Computed values

[PBE+D3+SOC] Ga₂SeS, 2D sheet, two layers, turned 180°, S over a hollow: calculated smallest direct gap = 1.716 eV
[SevenNet-0 (machine-learned potential)] WSiGe (space group Pmmn), 2 + 2 superlattice: K_0 = 176 GPa
[PBEsol] TaNbW₂Ge₂Si₆ (space group Pc), 2 + 2 superlattice: average volume per atom = 14.2 A^3/atom
[r2SCAN] Mg3Zn3SSe5 (space group Cm), 2 + 2 superlattice: average distance between Zn and its 4 nearest neighbours = 2.462 angstrom, average distance between Mg and its 4 nearest neighbours = 2.524 angstrom